L12 TiPd3, under uniaxial strain of -1.5% in the [111] direction
functional: GGA-PBEsol
remark: doubtful: the average over energy may be far from the value at the Fermi level itself, and can even change the other way
density of states within about 0.2 eV of the Fermi level: 0.543 states/eV per atom
mean Fermi velocity: 2.118 10⁵ m/s

HgZnTe2 (I-42d), under 4.5 GPa pressure
functional: Stillinger-Weber (force field)
lowest optical phonon at the zone centre (negative if imaginary): 58.36 cm⁻¹

K2AgLiTeSe (I212121)
functional: HSE
remark: without LO-TO splitting
highest zone-center phonon: 295 cm⁻¹

NaLi2O9 (Imm2)
functional: HSEsol
volume: 10.1 Å³ per atom